DFT results

PBEsol predicts that a (110)-oriented surface of FeCoB (Fmmm, No. 69) (3.6 Å thick film) has a mean NN distance of 1.957 Å, a distance between the top and bottom atomic planes of the slab of 2.440 Å and a minimum nearest-neighbour distance of 1.826 Å.
PBEsol gives the (100) surface of Hf4TiC5 (C2/m) (9.3 Å film) a mean NN distance of 2.150 Å, a distance between the top and bottom atomic planes of the slab of 8.089 Å and a minimum nearest-neighbour distance of 1.989 Å.
PBEsol gives a (11-20)-oriented surface of InGaAlSb3 (P3m1, No. 156) (4.4 Å thick film) a mean NN distance of 2.652 Å, a distance between the top and bottom atomic planes of the slab of 3.082 Å and a minimum nearest-neighbour distance of 2.607 Å.
PBEsol gives a (001)-oriented surface of Co2Ni3 (Immm, No. 71) (6.1 Å thick film) a mean NN distance of 2.354 Å, a distance between the top and bottom atomic planes of the slab of 4.688 Å and a minimum nearest-neighbour distance of 2.344 Å.
LDA gives a (001)-oriented surface of palladium diarsenide (C2/c, No. 15) (5.3 Å thick film) a mean NN distance of 2.406 Å, a distance between the top and bottom atomic planes of the slab of 4.252 Å and a minimum nearest-neighbour distance of 2.393 Å.
PBEsol gives a (100)-oriented surface of NaZnAs (P4/nmm, No. 129) (4.1 Å thick film) a mean NN distance of 2.573 Å, a distance between the top and bottom atomic planes of the slab of 2.204 Å and a minimum nearest-neighbour distance of 2.428 Å.
PBE gives a (10-10)-oriented surface of wurtzite zinc(II) oxide (P6_3mc, No. 186) (5.7 Å thick film) a mean NN distance of 1.893 Å, a distance between the top and bottom atomic planes of the slab of 3.827 Å and a minimum nearest-neighbour distance of 1.871 Å.
PBEsol gives a (0001)-oriented surface of InGaO3 (R-3, No. 148) (9.4 Å thick film) a mean NN distance of 1.984 Å, a distance between the top and bottom atomic planes of the slab of 7.193 Å and a minimum nearest-neighbour distance of 1.908 Å.
PBEsol gives a (101)-oriented surface of PtCuAl4 (P4/mmm, No. 123) (6.7 Å thick film) a mean NN distance of 2.455 Å, a distance between the top and bottom atomic planes of the slab of 4.836 Å and a minimum nearest-neighbour distance of 2.438 Å.
PBE gives a (11-20)-oriented surface of AgSnTeSe (R3m, No. 160) (4.2 Å thick film) a mean NN distance of 2.691 Å, a distance between the top and bottom atomic planes of the slab of 2.326 Å and a minimum nearest-neighbour distance of 2.647 Å.
r2SCAN gives a (111)-oriented surface of L12 YIn3 (10.5 Å thick film) a mean NN distance of 3.200 Å, a distance between the top and bottom atomic planes of the slab of 8.336 Å and a minimum nearest-neighbour distance of 3.175 Å.
PBEsol gives a (10-10) film of MnSb (about 10 Å thick, with P for the outermost Sb) a mean NN distance of 2.562 Å, a thickness between the outermost atoms of 8.200 Å and a nearest-neighbour distance from a substitution site to the rest of the slab of 2.438 Å.
PBE gives the (111) surface of Ag (Fm-3m) (4.8 Å film) a mean NN distance of 2.934 Å, a distance between the top and bottom atomic planes of the slab of 2.430 Å and a minimum nearest-neighbour distance of 2.934 Å.
PBE gives a (100)-oriented surface of TaW (Cmmm, No. 65) (6.5 Å thick film) a mean NN distance of 2.664 Å, a distance between the top and bottom atomic planes of the slab of 4.726 Å and a minimum nearest-neighbour distance of 2.652 Å.
r2SCAN gives a (001)-oriented surface of barium tellurite (P2_1/m, No. 11) (13.5 Å thick film) a mean NN distance of 2.047 Å, a distance between the top and bottom atomic planes of the slab of 11.70 Å and a minimum nearest-neighbour distance of 1.867 Å.
PBE predicts that the (110) surface of LiBiI4 (Imma) (6.3 Å film) has a mean NN distance of 2.862 Å, a distance between the top and bottom atomic planes of the slab of 4.389 Å and a minimum nearest-neighbour distance of 2.806 Å.
LDA predicts that a (11-20)-oriented surface of Zn2AsBr (R3m, No. 160) (8.1 Å thick film) has a mean NN distance of 2.363 Å, a distance between the top and bottom atomic planes of the slab of 7.030 Å and a minimum nearest-neighbour distance of 2.297 Å.
PBEsol predicts that the (001) surface of rock-salt TiC (Fm-3m) (12.9 Å film) has a mean NN distance of 2.108 Å, a distance between the top and bottom atomic planes of the slab of 10.81 Å and a minimum nearest-neighbour distance of 2.062 Å.
PBE predicts that a (010)-oriented surface of AlB2N3 (Cm, No. 8) (5.3 Å thick film) has a mean NN distance of 1.527 Å, a distance between the top and bottom atomic planes of the slab of 4.042 Å and a minimum nearest-neighbour distance of 1.446 Å.
PBE gives a (11-20)-oriented surface of Ga3Al2As5 (R3m, No. 160) (4.1 Å thick film) a mean NN distance of 2.430 Å, a distance between the top and bottom atomic planes of the slab of 2.556 Å and a minimum nearest-neighbour distance of 2.420 Å.
PBE predicts that a (010)-oriented surface of Ni2AlAs (Pmc2_1, No. 26) (17.0 Å thick film) has a mean NN distance of 2.358 Å, a distance between the top and bottom atomic planes of the slab of 16.25 Å and a minimum nearest-neighbour distance of 2.273 Å.
PBEsol predicts that the (11-20) surface of Ag3Al4 (R3m) (7.3 Å film) has a mean NN distance of 2.690 Å, a distance between the top and bottom atomic planes of the slab of 5.758 Å and a minimum nearest-neighbour distance of 2.655 Å.
PBE gives a (100)-oriented surface of AgCu2Sn (P2_1/m, No. 11) (10.0 Å thick film) a mean NN distance of 2.646 Å, a distance between the top and bottom atomic planes of the slab of 8.411 Å and a minimum nearest-neighbour distance of 2.503 Å.
PBE+D3(BJ) predicts that a sheet of InGaSe3 (R3m) (2 layers) has a mean NN distance of 2.511 Å, a thickness between the outermost atoms of 16.12 Å and a mean interlayer distance of 9.587 Å.
PBE+D3(BJ) predicts that a 2D slab of TiSSe (P3m1, No. 156) (2L) has a mean NN distance of 2.452 Å, a thickness between the outermost atoms of 8.733 Å and a mean interlayer distance of 5.638 Å.
PBEsol predicts that a slab model of the (11-20) surface of MgZnSe2 (about 8 Å thick, with tellurium in place of the outermost selenium) has a mean NN distance of 2.462 Å, a thickness between the outermost atoms of 7.283 Å and a nearest-neighbour distance from a substitution site to the rest of the slab of 2.552 Å.
rev-vdW-DF2 gives a 2D slab of Ge2SSe (Pmc2_1, No. 26) (1-layer-thick film) a mean NN distance of 2.467 Å, a thickness between the outermost atoms of 2.500 Å and an a of 3.837 Å.
PBE predicts that a (110) film of TiN (about 9 Å thick, with Hf for the outermost Ti) has a mean NN distance of 2.104 Å, a thickness between the outermost atoms of 7.694 Å and a nearest-neighbour distance from a substitution site to the rest of the slab of 2.130 Å.
PBE predicts that a (11-20)-oriented surface of AlBAsSb (R3m, No. 160) (3.9 Å thick film) has a mean NN distance of 2.173 Å, a distance between the top and bottom atomic planes of the slab of 2.592 Å and a minimum nearest-neighbour distance of 2.034 Å.
r2SCAN predicts that the (100) surface of LaZnSbO (P4/nmm) (6.3 Å film) has a mean NN distance of 2.459 Å, a distance between the top and bottom atomic planes of the slab of 4.788 Å and a minimum nearest-neighbour distance of 2.248 Å.
PBEsol predicts that a (001)-oriented surface of SnOS (P2_13, No. 198) (5.7 Å thick film) has a mean NN distance of 2.166 Å, a distance between the top and bottom atomic planes of the slab of 4.898 Å and a minimum nearest-neighbour distance of 2.057 Å.
PBE gives the (010) surface of Nb2AsP (Pc) (4.8 Å film) a mean NN distance of 2.531 Å, a distance between the top and bottom atomic planes of the slab of 4.089 Å and a minimum nearest-neighbour distance of 2.448 Å.